First-principles data

DFT (r2SCAN) gives ZnTiO$_3$ (zinc metatitanate) (Ima2) a bulk modulus K of 157 GPa. Boltzmann equation in r2SCAN gives Li$_2$Na$_2$B$_2$O$_5$ (Cmcm) a proportion of κ$_L$ due to wave-like phonon tunnelling at 300 K (Boltzmann equation, r2SCAN) of 22.00 %, a highest-to-lowest directional ratio of lattice thermal conductivity κ$_l$ at 300 K obtained by solving the BTE with r2SCAN force constants of 1.92, a lowest directional κ$_L$ at 300 K (r2SCAN, phonon BTE) of 2.18 W m⁻¹ K⁻¹, a ⟨Γ/ω⟩ (phonon BTE, r2SCAN, 300 K) of 5.20 % and an orientationally averaged κ$_{lat}$ at 300 K from r2SCAN of 2.85 W m⁻¹ K⁻¹. DFT (r2SCAN) predicts that Ni$_3$MnZr$_2$Sb$_3$ (Imm2) has a magnetization M of 0.00 μB/atom. phonons alone in r2SCAN, at 300 K gives Mg2Cu (Fddd) (spin-orbit: if heavy) a resistivity due to electron-phonon scattering at 300 K of 6.30 uOhm cm and an electron λ$_{mfp}$ (300 K, r2SCAN, any SOC correction applied) of 23.9 nm. In experiments on Mg2Cu (Fddd), the resistivity is 11.94 μΩ cm (298 K, alloy with 43.3 wt% Mg). DFT (r2SCAN) predicts that Ag$_3$Y (Pmmn) has a density of 8.53 g cm⁻³, an energy relative to competing phases of 12 meV/atom, a crystal binding energy relative to isolated atoms of 3.43 eV per atom and a Fermi-level density of states of 0.41 per eV per atom. DFT (r2SCAN) predicts that Ta$_2$PaB$_3$O$_{12}$ (C2/c) has a Debye velocity v$_D$ of 4.47 km s⁻¹, a longitudinal sound velocity along the fastest direction of 8.61 km s⁻¹, a lowest elastic wave velocity along any direction of 2.82 km s⁻¹, a polycrystalline specific acoustic impedance ρv_L of 59.2 MRayl and a Cahill minimum thermal conductivity κ$_{min}$ at 300 K of 1.47 W m⁻¹ K⁻¹. r2SCAN+rVV10 predicts that Tl$_3$Zr (I4/mmm) has a shear modulus μ of 23 GPa and a Young's modulus E of 62 GPa. DFT (r2SCAN) gives NiBe5 (F-43m) a volume of 8.1 Å3/atom. DFT (r2SCAN) gives MoLiN$_2$ (P6$_3$/mmc) a spin polarization P of the electric current (P < 0 for minority spin) of -9 %, a minimum plasma frequency over all directions of 3.14 eV, a plasma frequency maximized over polarization directions of 4.66 eV, a resistivity–MFP product of 10.0 10⁻¹⁶ Ω m², a product of bulk resistivity and mean free path along the most favourable axis of 8.0 10⁻¹⁶ Ω m² and a resistivity × electron MFP, worst axis of 19.9 10⁻¹⁶ Ω m². AMSET without the carriers' screening of phonons (r2SCAN's bands fitted to HSE06's, with spin-orbit coupling) predicts that InAuZn$_2$Te$_4$ (Pc) (temperature: 300, bands: hse06, carriers: electrons, doping: 19) has a thermoelectric power from AMSET for 10¹⁹ electrons/cm³ at 300 K of -70 uV/K, an AMSET power factor at 300 K and optimal electron doping of 5.0 μW/(cm K²), an AMSET power factor at 300 K and optimal electron doping along the most favourable axis of 5.7 μW/(cm K²), a best-to-worst-axis S²σ ratio at 300 K from AMSET, at the electron concentration that maximizes the best-axis S²σ of 1.3 and a peak n-type ZT at 300 K with an assumed lattice thermal conductivity of 0.13. r2SCAN, with independent particles gives Mo$_2$NbTa$_3$C$_2$N$_4$ (Pm) a film extinction coefficient at 365 nm of 2.07 and an index of refraction of the film at 365 nm of 3.11. DFT (r2SCAN) gives Co$_4$Mn$_3$Hf (P4/mmm) a density of 9.55 g cm⁻³, an energy relative to competing phases of 44 meV/atom, a crystal binding energy relative to isolated atoms of 4.59 eV per atom and a Fermi-level density of states of 0.58 per eV per atom. r2SCAN+rVV10 gives NO$_2$F (nitryl fluoride) (Cmc2$_1$) an enthalpy of formation of -0.53 eV per atom. r2SCAN+U with independent particles and r2SCAN+U's gap, at long wavelengths predicts that MnFe2TiO6 (R-3) has a static birefringence Δn (IPA) of 0.080 and a long-wavelength refractive index (IPA) of 2.56. DFT (r2SCAN) gives NiV$_3$B$_5$ (Cmcm) an unscreened plasma frequency ω$_p$ from the r²SCAN functional of 3.02 eV, an electrical resistivity of a square nanowire 8 nm wide at 300 K (r2SCAN) of 32.5 uOhm cm, a phonon-limited resistivity at 77 K from the Ziman formula (r2SCAN) of 1.11 uOhm cm, a r2SCAN Drude scattering time τ at 300 K of 20.0 fs, a temperature coefficient of resistivity (TCR) due to electron-phonon scattering at 300 K of 0.496 % per K and a resistivity ratio of the least conductive to the most conductive direction at the r2SCAN level of 2.63. a learned potential, harmonic, on a structure that the potential relaxed and DFT didn't predicts that SnIn$_4$Tl$_2$Se$_8$ (P4) has a lowest Γ-point optical phonon frequency from a machine-learned potential (negative if imaginary) of 23 cm⁻¹, a highest Γ-point phonon frequency without LO-TO splitting (machine-learning potential) of 244 cm⁻¹, a lowest cell-doubling zone-boundary phonon frequency (MLIP, imaginary modes shown as negative) of 10 cm⁻¹, a wavenumber of the largest imaginary mode from a machine-learned force field (written as negative, 0 if absent) of 0 cm⁻¹, a highest phonon wavenumber calculated with a machine-learning force field of 244 cm⁻¹ and a MLIP-predicted mean phonon wavenumber of 114 cm⁻¹. r2SCAN+rVV10 gives MgNaAs (P4/nmm) (temperature: 300) a c-axis phonon thermal conductivity κ$_{ph}$ at T = 300 K (Boltzmann transport equation, r²SCAN meta-GGA) of 1.71 W m⁻¹ K⁻¹. hybrid DFT (HSE06) gives CrPb$_3$O$_6$ (P2$_1$) a computed minimum direct band gap of 2.66 eV and a density of 7.24 g cm⁻³. DFT (r2SCAN) gives WMgTbLiN$_4$ (Pc) a max. k_t² of 33.3 %, a maximum longitudinal piezoelectric constant e$_{33}$ of 2.10 C/m2, a highest e$_{31}$,f of a substrate-clamped film of 4.59 C/m2, a highest longitudinal piezoelectric g constant of 355.3 mV m/N, a maximum energy harvesting figure of merit e$_{31}$,f²/ε of 69.8 GPa and a piezoelectric d coefficient for hydrostatic loading of 52.1 pC/N. DFT (r2SCAN) predicts that calcite (calcium carbonate) has a bulk modulus K of 83 GPa. In the lab, CaCO3 (R-3c) shows a bulk modulus of 74.7 GPa (adiabatic). DFT (r2SCAN) gives YGdH$_2$O$_2$ (P$\bar{4}$m2) a density of 6.17 g cm⁻³, an energy relative to competing phases of 1 meV/atom and a crystal binding energy relative to isolated atoms of 5.54 eV per atom. DFT (r2SCAN) predicts that GaPt (P2$_1$3) has a magnetization M of 0.00 μB/atom. DFT (r2SCAN) gives Sn$_2$Cs$_4$Br$_3$Cl$_9$ (Amm2) a shear modulus μ of 6 GPa and a Young's modulus E of 16 GPa. Boltzmann equation in PET-MAD, on a structure that the potential relaxed and DFT didn't gives AlZnON (Pmm2) (temperature: 300, grain: 20) a MLIP-BTE fraction of phonon thermal conductivity arising from intermode tunneling at 300 K of 0.22 %, a proportion of heat-carrying phonon scattering due to 4-phonon interactions at 300 K (Peierls-Boltzmann equation, machine-learning force field) of 7.2 %, a MLIP-BTE mean free path Λ$_{50}$ at 50% thermal conductivity accumulation at 300 K of 134.4 nm, a BTE-calculated a-axis lattice thermal conductivity κ$_L$ at T = 300 K using a machine learning potential (MLP) of 51.23 W m⁻¹ K⁻¹, a phononic thermal conductivity κ$_{ph}$ parallel to the crystallographic b axis at 300 K from the BTE with a machine learning potential (MLP) of 61.72 W m⁻¹ K⁻¹ and a κ$_L$,c(300 K) from MLIP + phonon BTE of 33.50 W m⁻¹ K⁻¹.